DFT results

Formula & Space group & Case & Functional & H$_{2}$O dissociation TS energy from a machine-learning potential on structures it optimized [eV] & E$_{ads}$(H$_{2}$O, molecular) (MLIP energies and geometries) [eV] & co-adsorption energy of neighbouring H$_{2}$O fragments from a machine-learning interatomic potential at its own optimised geometries [eV] \\
\hline
TiP$_{2}$ & I4/mcm & (110) facet & PET-MAD & -0.07 & -0.54 & -0.74 \\
AuPt$_{5}$ & P4/mmm & (001) facet & PET-MAD & 0.48 & -0.34 & -0.32 \\
CrV$_{3}$B$_{4}$ & Amm2 & (001) facet & PET-MAD & -0.79 & -1.07 & -2.31 \\
Ta$_{3}$TiB$_{4}$ & Amm2 & (001) facet & PET-MAD & -0.58 & -0.94 & -2.57 \\
Pt9Au & C2/m & (31-1) surface & PET-MAD & 0.49 & -0.40 & 0.32 \\
Cr$_{3}$VB$_{4}$ & Cm & (110) facet & PET-MAD & 0.05 & -0.81 & -0.66 \\
cubic Laves phase BiAu$_{2}$ & - & (111) facet & PET-MAD & 1.27 & -0.24 & 0.94 \\
AuPt & R$\bar{3}$m & (0001) facet & PET-MAD & 0.61 & -0.33 & 0.55 \\